Simulation summary

r²SCAN+rVV10 predicts that B1 Cu1 Hg2 Se4 [I-42m, No. 121] has a magnetic moment per atom of 0.00 μB per atom.
r2SCAN gives V_Ba⁰ in cubic BaPtAs a vacancy-induced Δμ_tot of 0.00 Bohr magnetons.
r2SCAN predicts that Au6 Pd1 [R-3m, No. 166] has a formation energy per atom of -0.03 eV atom⁻¹.
r2SCAN gives CsCl-type LuCd(1 1 0) surface [Pm-3m, No. 221] a workfunction of 3.88 eV.
r²SCAN+rVV10 predicts that CuGaTeS [Cc] has a ρ_calc of 5.45 g/cc, a formation energy with respect to competing phases of 38 meV per atom and an atomisation energy per atom of 3.65 eV atom⁻¹.
r²SCAN+U predicts that Ba2 O8 Sn3 [C2/m, No. 12] has a magnetic moment per atom of 0.00 μB per atom.
r2SCAN predicts that Al1 N2 Zr3 [P6₃/mmc, No. 194] has a B0 of 177 GPa.
PBEsol predicts that N3 Y4 Zn1 [P6₃/mmc, No. 194] (remark: the magnetic order is undecided) has a largest site-resolved magnetic moment of 0.11 Bohr magnetons, a magnetic polarization J of 0.05 T and an abs(P(EF)) of 17 %.